formula & space group & theory & elastic constant C33 [GPa] & elastic constant C44 [GPa] & Poisson's ratio (Voigt–Reuss–Hill average) & polycrystalline P-wave velocity [km s⁻¹] & S-wave velocity of the polycrystalline material [km s⁻¹] & θ_D from the mean sound velocity [K] \\
\hline
tetragonal Cd2GeP4Si & I-4 & r²SCAN & 105.0 & 55.67 & 0.278 & 5.590 & 3.100 & 367.9 \\